DFT results

(101) surface of α-cristobalite SiO2 with 4.9 Q³ silanols/nm², gain peak (mostly the C-H stretch of CH2 bonded to C and N) in the infrared difference spectrum (after less before, reacting groups only, field normal to the surface, 20 cm-1 line width) of the step O-H* + Hf(NEt2)4 → O-Hf(NEt2)3* + HNEt2, 1.6 nm² supercell
functional: r2SCAN+rVV10
remark: not checked against measurements; the product may have lower forms
per-cell gain in infrared absorption intensity, given as that of one equally tall line: 74 km/mol